Relaxed structures from a DFT study of these cases:
- interstitial C in Pt2Al3 (P-3m1)
- off-center C on Al's site in Pt2Al3 (P-3m1)
- off-center C on Pt's site in Pt2Al3 (P-3m1)
- C at a vacancy of Pt near Pt on Al's site in Pt2Al3 (P-3m1)

They can include metastable forms and reference structures, such as a clean host or a free molecule. Learned potentials proposed many of the starting structures, and made any amorphous part.

A periodic cell (Al107CPt72), relaxed in r2SCAN:
180
Lattice="12.6334 7.2939 -5.194 0 -14.5878 -5.194 -12.6334 7.2939 -5.194" pbc="T T T"
Pt 2.091 -1.208 -14.716
Al -0.022 -2.419 -13.754
Al 4.194 -2.422 -13.751
Al -4.202 -2.44 -13.75
Al 1.99 1.276 -13.692
Al -0.005 4.732 -13.692
Al -2.145 -1.082 -12.26
Al 2.086 -1.184 -12.221
Pt -0.652 2.055 -12.055
C -2.566 0.95 -12.021
Pt -6.319 -6.072 -11.253
Pt -2.105 -6.074 -11.251
Pt 2.101 -6.062 -11.25
Pt 4.195 -2.42 -11.256
Pt -0.047 -2.35 -11.263
Pt 6.312 1.215 -11.252
Pt -4.164 4.781 -11.263
Pt -2.104 8.49 -11.256
Pt 2.103 8.506 -11.252
Pt -10.529 -6.085 -11.241
Pt -4.189 -2.366 -11.242
Pt -6.249 1.202 -11.242
Pt 2.124 1.219 -11.215
Pt 0.012 4.877 -11.215
Al -3.916 0.17 -10.587
Al 2.091 3.638 -10.47
Al -8.433 -7.283 -10.361
Al -4.213 -7.286 -10.39
Al 0 -7.279 -10.387
Al 4.205 -7.289 -10.38
Al -10.533 -3.65 -10.374
Al -6.311 -3.63 -10.388
Al -2.111 -3.638 -10.421
Al 2.076 -3.613 -10.409
Al 6.29 -3.635 -10.401
Al -8.405 -0.003 -10.388
Al 4.195 0.013 -10.403
Al 8.422 -0.003 -10.379
Al -0.105 0.114 -10.444
Al -2.06 3.499 -10.444
Al 6.313 3.643 -10.389
Al -4.197 7.252 -10.409
Al 0.003 7.273 -10.403
Al 4.206 7.292 -10.389
Al 2.103 10.942 -10.379
Pt 8.379 -4.85 -9.587
Pt -6.323 -8.5 -9.525
Pt -2.106 -8.499 -9.518
Pt 2.105 -8.5 -9.516
Pt 6.319 -8.508 -9.521
Pt -8.429 -4.851 -9.52
Pt -4.216 -4.852 -9.529
Pt 4.196 -4.851 -9.521
Pt -0.005 -4.841 -9.529
Pt -10.522 -1.228 -9.52
Pt -6.289 -1.2 -9.528
Pt -2.083 -1.245 -9.48
Pt 2.076 -1.194 -9.522
Pt 6.308 -1.215 -9.522
Pt 10.527 -1.232 -9.522
Pt 4.213 2.439 -9.509
Pt -4.225 2.465 -9.48
Pt -2.102 6.042 -9.522
Pt -6.3 6.063 -9.529
Pt 2.113 6.076 -9.509
Pt -4.209 9.706 -9.521
Pt -0.004 9.717 -9.522
Pt 0.021 2.443 -9.437
Al 10.489 -6.101 -8.724
Al -4.216 -9.713 -8.56
Al 4.215 -9.723 -8.552
Al -6.325 -6.064 -8.556
Al -2.11 -6.065 -8.556
Al 2.104 -6.068 -8.554
Al 6.314 -6.067 -8.556
Al 8.422 -2.457 -8.56
Al -8.392 -2.414 -8.559
Al -4.212 -2.409 -8.557
Al 4.189 -2.419 -8.557
Al -10.519 1.201 -8.556
Al -6.297 1.203 -8.557
Al -2.108 1.214 -8.556
Al 6.307 1.211 -8.554
Al 10.528 1.196 -8.557
Al -8.413 4.852 -8.556
Al 4.202 4.857 -8.551
Al 8.415 4.852 -8.56
Al -6.309 8.503 -8.554
Al -2.106 8.484 -8.557
Al 2.096 8.503 -8.554
Al 6.304 8.508 -8.56
Al 0.001 -9.721 -8.54
Al 0.021 -2.427 -8.548
Al 2.103 1.227 -8.527
Al -4.197 4.878 -8.548
Al 0.009 4.855 -8.527
Al 8.518 -4.964 -7.066
Al -6.328 -8.5 -7.03
Al -2.105 -8.5 -7.023
Al 2.104 -8.507 -7.02
Al 6.336 -8.498 -7.021
Al -8.442 -4.868 -7.027
Al -4.213 -4.86 -7.029
Al 0.002 -4.867 -7.026
Al 4.231 -4.873 -7.021
Al -10.542 -1.23 -7.027
Al -6.308 -1.21 -7.03
Al -2.105 -1.198 -7.007
Al 2.105 -1.208 -7.022
Al 6.343 -1.238 -7.025
Al 10.546 -1.248 -7.027
Al -8.421 2.429 -7.029
Al -4.195 2.423 -7.007
Al 0.002 2.433 -6.991
Al 4.217 2.43 -7.016
Al 8.422 2.415 -7.03
Al -6.32 6.083 -7.026
Al -2.099 6.073 -7.022
Al 2.107 6.084 -7.016
Al 6.303 6.07 -7.028
Al -4.21 9.747 -7.021
Al 4.197 9.733 -7.03
Al -0.006 9.759 -7.025
Pt -4.224 -9.71 -6.071
Pt 4.214 -9.724 -6.065
Pt -2.102 -6.08 -6.058
Pt 2.11 -6.084 -6.059
Pt -8.417 -2.428 -6.056
Pt -4.213 -2.436 -6.056
Pt 0.006 -2.435 -6.054
Pt 4.215 -2.433 -6.057
Pt -6.322 1.216 -6.056
Pt 6.328 1.204 -6.056
Pt 8.411 4.844 -6.066
Pt -8.422 4.866 -6.058
Pt -4.212 4.869 -6.054
Pt 6.295 8.509 -6.066
Pt -0.006 -9.723 -6.047
Pt -2.104 1.216 -6.039
Pt 2.12 1.21 -6.03
Pt 0.002 4.878 -6.03
Pt 4.209 4.861 -6.049
Al -2.125 -10.942 -5.229
Al 0.004 -7.309 -5.167
Al -2.104 -3.656 -5.188
Al 2.112 -3.652 -5.196
Al 6.321 -3.656 -5.227
Al -4.214 -0.001 -5.188
Al 0.006 -0.002 -5.185
Al 4.225 -0.007 -5.193
Al 2.109 3.649 -5.179
Al 6.318 3.639 -5.186
Al 10.525 3.618 -5.207
Al -6.323 3.653 -5.188
Al -2.105 3.653 -5.185
Al 8.399 7.28 -5.244
Pt -0.017 -12.166 -4.395
Pt 10.518 6.034 -4.393
Pt -4.213 -4.87 -4.333
Pt 0.006 -4.873 -4.331
Pt 4.218 -4.872 -4.335
Pt -6.317 -1.216 -4.327
Pt -2.105 -1.231 -4.336
Pt 2.114 -1.221 -4.324
Pt -8.429 2.433 -4.333
Pt -4.224 2.439 -4.336
Pt 0.006 2.435 -4.318
Pt 4.219 2.427 -4.322
Al 0.009 -2.442 -3.366
Al -2.113 1.212 -3.385
Al 2.11 1.215 -3.346
Al -2.107 -1.239 -1.856
Al -4.232 2.441 -1.856
Al 0.003 -4.877 -1.836
Al 2.114 -1.219 -1.829
Al -0.007 2.427 -1.824
Al 4.212 2.429 -1.826
Pt 0.007 -2.45 -0.877
Pt -2.139 1.196 -0.914
Al -0.011 -0.017 -0.035

A periodic cell (Al107CPt72), relaxed in r2SCAN:
180
Lattice="12.6334 7.2939 -5.194 0 -14.5878 -5.194 -12.6334 7.2939 -5.194" pbc="T T T"
Pt -2.079 -1.181 -14.708
Pt 2.075 -1.162 -14.715
Al -4.204 -2.425 -13.755
Al 4.197 -2.421 -13.755
Al 0 -2.41 -13.747
Al -2.062 1.241 -13.708
Al 2.091 1.28 -13.747
Al 0.048 4.818 -13.747
Pt -0.136 2.353 -12.507
Al -2.137 -1.233 -12.214
Al 2.122 -1.213 -12.225
Pt 6.319 -6.08 -11.25
Pt -4.227 -2.452 -11.257
Pt -0.002 -2.414 -11.251
Pt 4.218 -2.434 -11.255
Pt -4.197 4.852 -11.251
Pt 4.201 4.857 -11.257
Pt 10.534 -6.075 -11.224
Pt -8.446 -2.445 -11.242
Pt -2.23 1.144 -11.167
Pt 2.187 1.179 -11.227
Pt 0.009 4.952 -11.227
Al -0.013 0.06 -10.536
Al -2.06 3.606 -10.536
Al -8.413 -7.294 -10.368
Al 4.21 -7.292 -10.382
Al 8.423 -7.294 -10.37
Al -6.321 -3.651 -10.392
Al 6.333 -3.655 -10.367
Al -2.107 -3.646 -10.386
Al 2.103 -3.641 -10.394
Al -4.256 -0.026 -10.372
Al 4.219 -0.004 -10.392
Al 8.444 -0.016 -10.364
Al -6.317 3.646 -10.386
Al 2.083 3.634 -10.423
Al 0.001 7.303 -10.392
Al -2.104 10.959 -10.367
Al 2.103 10.968 -10.364
Al -10.621 -3.701 -10.296
Pt -8.394 -4.87 -9.543
Pt -4.21 -4.866 -9.521
Pt -0.001 -4.859 -9.53
Pt 4.214 -4.857 -9.531
Pt 8.466 -4.857 -9.514
Pt 10.559 -1.269 -9.521
Pt -6.324 -1.22 -9.519
Pt -2.107 -1.235 -9.509
Pt 2.085 -1.217 -9.519
Pt 6.322 -1.22 -9.525
Pt -4.228 2.44 -9.509
Pt 0 2.431 -9.539
Pt 4.215 2.441 -9.517
Pt -2.117 6.061 -9.519
Pt 2.116 6.077 -9.517
Pt 6.311 6.075 -9.523
Pt -0.001 9.732 -9.525
C -11.747 -4.351 -8.795
Al -4.209 -9.731 -8.556
Al 0.006 -9.741 -8.56
Al 4.203 -9.73 -8.55
Al -6.306 -6.084 -8.556
Al -2.101 -6.072 -8.56
Al 2.106 -6.075 -8.561
Al 6.325 -6.075 -8.561
Al -8.432 -2.437 -8.558
Al -4.208 -2.436 -8.553
Al -0.012 -2.42 -8.555
Al 4.203 -2.42 -8.562
Al 8.44 -2.442 -8.553
Al -10.528 1.227 -8.556
Al -6.319 1.221 -8.553
Al 2.091 1.218 -8.558
Al 6.314 1.214 -8.555
Al 10.53 1.198 -8.561
Al -4.207 4.847 -8.555
Al -0.006 4.849 -8.558
Al -8.415 4.864 -8.56
Al 4.208 4.861 -8.554
Al 8.42 4.859 -8.557
Al -6.314 8.508 -8.561
Al -2.1 8.497 -8.562
Al 2.103 8.508 -8.555
Al 6.313 8.509 -8.557
Al -2.097 1.221 -8.549
Al -6.315 -8.51 -7.03
Al -2.124 -8.486 -7.035
Al 2.107 -8.514 -7.028
Al 6.295 -8.522 -7.025
Al -8.396 -4.876 -7.036
Al -4.206 -4.867 -7.024
Al 0.004 -4.857 -7.032
Al 4.207 -4.854 -7.035
Al 8.392 -4.881 -7.02
Al -10.526 -1.186 -7.036
Al -6.323 -1.219 -7.025
Al -2.11 -1.216 -7.023
Al 2.1 -1.212 -7.028
Al 6.326 -1.222 -7.03
Al 10.538 -1.203 -7.031
Al -8.423 2.438 -7.024
Al -4.214 2.428 -7.023
Al 0 2.431 -7.039
Al 4.208 2.431 -7.027
Al 8.426 2.43 -7.028
Al -6.309 6.079 -7.032
Al -2.105 6.072 -7.028
Al 2.104 6.076 -7.027
Al 6.317 6.078 -7.026
Al -4.205 9.717 -7.035
Al -0.001 9.737 -7.03
Al 4.212 9.73 -7.028
Pt -4.215 -9.726 -6.062
Pt -0.011 -9.701 -6.072
Pt -6.299 -6.083 -6.053
Pt -2.1 -6.083 -6.057
Pt 2.108 -6.06 -6.07
Pt 6.291 -6.082 -6.063
Pt -4.215 -2.434 -6.055
Pt -0.002 -2.431 -6.055
Pt 4.21 -2.428 -6.064
Pt -10.523 1.233 -6.053
Pt -6.321 1.214 -6.055
Pt -2.105 1.216 -6.053
Pt 2.102 1.217 -6.059
Pt 6.319 1.216 -6.06
Pt 10.529 1.223 -6.061
Pt -8.424 4.87 -6.057
Pt -4.211 4.861 -6.055
Pt -0.001 4.859 -6.059
Pt 4.214 4.864 -6.056
Pt 8.422 4.866 -6.056
Pt -10.512 8.488 -6.072
Pt -6.299 8.502 -6.07
Pt -2.103 8.507 -6.064
Pt 2.107 8.511 -6.06
Al -2.076 -10.956 -5.342
Al 0.005 -7.285 -5.174
Al 4.206 -7.295 -5.198
Al -6.319 -3.649 -5.196
Al -2.108 -3.647 -5.188
Al 2.106 -3.641 -5.194
Al -8.425 -0.001 -5.196
Al -4.214 -0.002 -5.192
Al -0.002 0.002 -5.191
Al 4.213 0.001 -5.199
Al 8.426 -0.005 -5.2
Al -6.318 3.644 -5.188
Al -2.105 3.644 -5.191
Al 2.104 3.646 -5.197
Al 6.318 3.645 -5.188
Al -4.205 7.292 -5.194
Al 0.002 7.295 -5.199
Pt 2.113 -8.481 -4.349
Pt -4.208 -4.868 -4.328
Pt -0.002 -4.86 -4.332
Pt 4.209 -4.86 -4.327
Pt -2.108 -1.215 -4.329
Pt 2.107 -1.211 -4.331
Pt 6.32 -1.218 -4.336
Pt -8.426 2.436 -4.328
Pt -4.212 2.428 -4.329
Pt -0.003 2.43 -4.316
Pt 4.212 2.431 -4.332
Pt 8.429 2.431 -4.337
Pt -6.315 6.076 -4.332
Pt -2.101 6.077 -4.331
Pt 2.105 6.079 -4.332
Pt 6.315 6.077 -4.329
Al -0.004 -2.426 -3.362
Al 2.095 1.229 -3.366
Al -2.093 1.223 -3.346
Al 0.001 -4.861 -1.836
Al -2.122 -1.22 -1.832
Al 2.117 -1.244 -1.841
Al -4.223 2.419 -1.832
Al 0.017 2.441 -1.768
Al 4.208 2.435 -1.834
Pt -0.002 -2.434 -0.868
Al 0.002 0.033 -0.148
